Simulation summary

Sc(N(CH3)2) on the Al/Sc-terminated Al3Sc(111) surface; rev-vdW-DF2; net QTAIM charge on the adsorbate: 0.53 e; work function shift on adsorption at 1 adsorbate per 1.16 nm²: -1.10 eV; highest harmonic vibrational frequency of the adsorbate: 3003 1/cm
the reaction Ta(N(CH3)2)4(NH2)* → Ta(N(CH3)2)4(NH)* + H* on N-terminated ε-TaN(10-11); RPBE//rev-vdW-DF2; activation energy from the adsorbed reactant: 0.65 eV
aqueous conversion of [VO(C2O4)(OH)(H2O)2] (distorted octahedral, singlet, ligand bound by 2 carboxyl O) to [VO(C2O4)(OH)(H2O)] (trigonal bipyramidal, singlet, ligand bound by 2 carboxyl O), balanced by liquid water; ligand, in any protonation state: oxalate; r²SCAN-D4/SMD//B3LYP-D4 with no outer waters (remark: not checked against measurements); ΔG° at 25 °C: 3.9 kJ/mol
polar orthorhombic (Pca21) ZrO2 with Ba on 3.12% of the cation sites and compensating vacancies on 1.56% of the O sites, in-plane cell vectors of the polar phase's (001) plane scaled by +2% biaxial strain, own orientation of lowest energy, one special quasi-random Zr31BaO63 cell; DFT-r2SCAN (remark: not checked against measurements); film energy relative to the polar orthorhombic phase (Pca2_1) film: -14.7 meV per formula unit
3C-SiC (F-43m) with Te on 3.12% of the C sites (1.5×10²¹ cm⁻³), periodic array of neutral dopants, at the undoped r2SCAN lattice, no spin-orbit coupling; TASK on r²SCAN geometries (remark: not checked against measurements); Fermi-surface spectral weight of the unfolded band: 54 %; fraction of the band's weight on tellurium at the Fermi surface: 5.3 %; projection of the pristine host band onto the atom the dopant replaces, at the Fermi surface: 0.9 %
CoI(ads) on Co(0001); rev-vdW-DF2 (remark: this method missed its lab check); formation energy E_f with respect to solid cobalt and gaseous HI and H2: -0.98 eV
Rh(acac)3 adsorbed on Rh(111) precovered with 2.5 CH3 per nm², 1.57 nm² cell, acac: acetylacetonate; rev-vdW-DF2 (remark: this method missed its lab check on clean surfaces; the search may have missed a lower arrangement of the layer); energy of adsorption (negative = exothermic): -2.20 eV; adsorption energy difference from the bare surface (positive if weaker): 0.24 eV
gas-phase reaction VCl4 + NH3 → VCl3(NH2) + HCl; r²SCAN-D4//PBE0-D3(BJ) (remark: not checked against measurements); enthalpy of reaction at 298 K: 35.0 kJ/mol
bare TiN(100), reaction Ru(chd)(CO)3 → Ru(chd)(CO)2* + CO* (Ru(chd)(CO)3 = tricarbonyl(1,3-cyclohexadiene)ruthenium) at a full inhibitor layer of butanethiol (bound by BuSH → C4H9S* + ½ H2; 5.6 per nm²), 1.78 nm² cell; rev-vdW-DF2//r²SCAN+rVV10 (remark: not checked against measurements; from a constrained structure, not a true saddle; its electronic state is in doubt; the reference layer relaxed to a lower form); activation energy from the adsorbed state: 7.17 eV
AlN, W-for-Al substitution (W_Al), most stable configuration of each charge state; DFT-HSE06 (remark: not checked against measurements); lowest of the three principal elastic dipole components, charge +2, Fermi level pinned to the VBM (positive = lattice dilation): 1.8 eV; intermediate principal value of the force dipole tensor (elastic dipole, positive for dilation of the crystal) in the +2 charge state, EF at the valence band top: 4.1 eV; largest principal value of the elastic dipole tensor in charge state +2 with the Fermi level at the VBM (positive for lattice expansion): 14.3 eV
α-Mg; r²SCAN + Boltzmann transport; phonon-limited electrical resistivity along a at 673 K: 10.2 micro-ohm cm; ρph along the c axis at 673 K: 8.61 micro-ohm cm; direction-averaged phonon-limited resistivity at 673 K: 9.63 micro-ohm cm
HNMe2 adsorbed on hydroxylated wurtzite ZnO(0001), with 5.6 bridging OH per nm², not dissociated, surface concentration 0.92E14 cm-2; r²SCAN+rVV10 (remark: the slab has an unscreened polarization field; a bond of the surface opens); length of the shortest adsorbate-to-surface N-Zn bond: 2.10 angstrom; shortest hydrogen bond donated by the adsorbate's N-H group, H···O distance: 1.74 angstrom; largest N-H bond length change upon adsorption: 0.027 angstrom
bare Ge(100), with buckled dimers (p(2×2)), C atom (bonded to H and 2 C) of intact adsorbed acetylacetone (enol), coverage 0.78 per nm²; PBEsol ΔSCF on r²SCAN+rVV10 geometries (remark: not checked against measurements); C 1s binding energy shift relative to C bonded to H and 2 C in gas-phase acetylacetone: -1.65 eV
SiHCl3 adsorbed on Ru(0001)-(2×2)-O with 0.25 ML O in hcp hollows, coverage 0.99 per nm², reacted: split into SiCl2 (on O and Ru), H (on Ru) and Cl (on Ru), 1 Si-H and 1 Si-Cl bonds opened; r²SCAN+rVV10; total Bader charge of the atoms originally in the adsorbate: 0.31 e; work function change upon adsorption: 0.28 eV
α-quartz SiO2, Tc-for-Si substitution (Tc_Si), charge +2, spin 1/2, about C2 symmetry, nucleus: Si with 4 O at 1.58 to 1.74 Å, 3.28 Å from the atom with the most spin, mean of 2 alike; r²SCAN on HSE06 geometries; ∫(ρ↑ − ρ↓) dV over the atom's Voronoi cell: 0.003 electrons
MoO2Cl2 adsorbed on Si(111), with one Cl on each top Si atom, coverage 0.87 per nm², intact; r²SCAN+rVV10; net atoms-in-molecules (Bader) charge on the adsorbate: 0.00 e; vacuum-level change caused by the adsorbate: 0.18 eV
substitutional nitrogen impurity (N_O) in an amorphous oxide of In and Zn in the atomic ratio 2:1, 4-fold O site, pre-defect In–O distances 2.07/2.15/2.23/2.52 Å; HSE06 (relaxed in HSE06) (remark: a learned potential made the glass; not checked against measurements, and a related check on crystals missed; the RPA puts such levels lower in energy; one site in one model); (+1/-1) level's depth below the conduction band minimum: 0.20 eV
single Sc atom on free-standing monolayer 1H-WS2 with a single W vacancy; r²SCAN+rVV10 (remark: not checked against measurements; the atom falls into the opening, which then holds it; leaving the opening costs more); barrier to cross the sheet from its landing position: 0.00 eV
gas-phase reaction Ta(tBu)Cl4 → TaHCl4 + Me2C=CH2; ωB97M-V//PBE0-D3(BJ) (remark: not checked against measurements); enthalpy of reaction at 298 K: 86.0 kJ/mol; ΔGr at 298 K and 1 bar: 35 kJ/mol; ΔGr at 500 K and 1 bar: 0.0 kJ/mol; ΔGr at 700 K and 1 bar: -35 kJ/mol
t-phase HfO2 (space group P42/nmc) with 12.5 cation% Ce, in-plane cell vectors of the polar phase's (001) plane scaled by +2% biaxial strain, own orientation of lowest energy, one special quasi-random Hf28Ce4O64 cell; DFT-PBEsol (remark: the same calculation in r2SCAN+rVV10 missed its lab check; the tetragonal cell is distorted, and is tetragonal only on average); average clamped static dielectric constant: 19.5; out-of-plane static dielectric constant (constant strain, c axis in plane): 21.0; smallest principal value of εr^S (static): 15.6; intermediate principal static dielectric constant at constant strain: 20.8; largest principal low-frequency dielectric constant, clamped (fixed strain): 22.1
HfO2:(La,Nb) in the polar Pca2₁ phase, on 3.12% and 3.12% of cation sites respectively, zero external stress, single Hf30LaNbO64 SQS cell, concerted ferroelectric switching by O migration across the cation layers via Pbcm; r²SCAN+rVV10; volume per cation site at the transition state: 32.66 Å^3; computed E_gap (at the transition state): 3.67 eV
a-HfO2, one H2O molecule, site of lowest insertion energy in one supercell, nearest atom of the unperturbed glass 2.21 Å from its center, tightest contact H–O 1.47 Å; PBE0-D3(BJ) on r²SCAN+rVV10 geometries (remark: not checked against measurements; a learned potential made the glass; bonds of the glass change; for the intact gas, which may also react with the glass); solution energy (relative to the free gas, negative if bound): -0.50 eV
KCu4As2 (R-3m), r2SCAN structure; HSE06 + Boltzmann transport with a constant relaxation time (remark: the same calculation in r2SCAN missed its lab check on Hall coefficients for a constant mean free path; the mean Hall coefficient's sign depends on the scattering that is assumed; so anisotropic that a polycrystal's value can lie far from the mean; numerically unsure, as it hardly conducts in one direction); low-field ordinary Hall constant at 295 K for a field applied along the a direction (positive if hole-like): -1.89 ×10⁻¹⁰ m³/C; low-field ordinary Hall coefficient RH at 295 K for B ∥ c: 4.45 ×10⁻¹⁰ m³/C; orientationally averaged weak-field ordinary Hall coefficient at 295 K: 0.224 ×10⁻¹⁰ m³/C
Al(N(CH3)3) dissociation to Al + N(CH3)3 (all species adsorbed on Mo(110)); r²SCAN+rVV10//rev-vdW-DF2 (remark: this method puts whole depositions too far uphill); reaction energy with each species adsorbed separately: 0.34 eV
rutile SnO2, Ga-F pair (Ga_Sn–F_O), charge 0, atom: O with 1 Ga at 2.00 Å and 2 Sn at 2.05 to 2.06 Å, 2.0 Å from the defect; PBEsol ΔSCF on r²SCAN geometries (remark: such values missed their lab check); ΔBE(O 1s) vs. defect-free bulk: -0.35 eV
gaseous bis(cyclopentadienyl)ruthenium (RuCp2), Ru atom (bonded to 10 C), molecule in isolation; r²SCAN ΔSCF on r²SCAN+rVV10 geometries (remark: its lab check passed, but lacked some of these elements; its calibration, in a metal, may not carry over; less sure for a transition metal in a compound); EB(Ru 3d5/2) (E_vac = 0, calibrated to one experimental line): 285.77 eV
cyclo[C(CHCH3)CHCHCHCH] adsorbed on Si-terminated CoSi2(111) precovered with 16.1 Si per nm², simulation cell of 1.49 nm² in the surface plane; RPBE//rev-vdW-DF2 (remark: the same calculation in rev-vdW-DF2 missed its lab check on clean surfaces); energy of adsorption (negative = exothermic): -0.75 eV
CO adsorbed at the a-Si3N4 surface with 4.3 nm⁻² NH2 and 4.3 nm⁻² NH, coverage 0.86 per nm², reacted: its C on 1 N and 1 Si, inserted into a surface bond, and in the surface 1 Si-N bond opened; ωB97M-V//r²SCAN+rVV10 (remark: not checked against measurements; one small patch, and a learned potential made the glass; the surface is metastable, as it has a lower form; other products may be lower); reactive chemisorption energy, gas-phase reference (negative = exothermic): -0.54 eV
gaseous ZrCl(OMe)⁻, anion of: chloro(methoxo)zirconium; ωB97M-V//ωB97X-D3(BJ); ground state multiplicity M: 2
amorphous In-Ga-Zn-O (In:Ga:Zn = 2:1:2), O atom (bonded to 1 In, 1 Ga and 2 Zn; 3.20 Å from the defect) at interstitial H (charge +1; as a hydroxyl; nearest metals Zn at 2.5 Å, Zn at 2.6 Å, In at 2.8 Å, Zn at 2.9 Å and Zn at 3.0 Å); DFT-r2SCAN (remark: not checked against measurements; a learned potential made the glass; without the cell's charged background, about 0.2 eV higher per unit of positive charge; with the core hole its sign may differ); O 1s binding energy shift without final-state effects, relative to the O average in the defect-free film: 0.30 eV; change in the atom's initial-state O 1s binding energy on introducing the defect: 0.10 eV
GaN(10-10) with OH and H coadsorbed one per site on all first-layer Ga and N atoms respectively, band of the torsion of OH bonded to Ga (mixed with the skeletal bend at NH bonded to three Ga; 6 modes per cell), lateral cell size 1.0 nm²; r²SCAN+rVV10 (remark: less sure, as it couples to atoms that were held); contribution of the assigned motion to the band: 80 %
molecular O2 trapped interstitially in an amorphous In/Ga/Zn oxide, In:Ga:Zn = 5:1:3, EF = EC, O2 gas reference; DFT-r2SCAN (remark: a learned potential made the glass; not checked against measurements, and a related check on crystals missed; without dispersion); standard deviation of the defect formation energy over void-adjacent sites (q = 0): 0.43 eV; standard deviation of the defect formation energy over void-adjacent sites (q = -1): 0.26 eV; standard deviation of the defect formation energy over void-adjacent sites (q = -2): 0.30 eV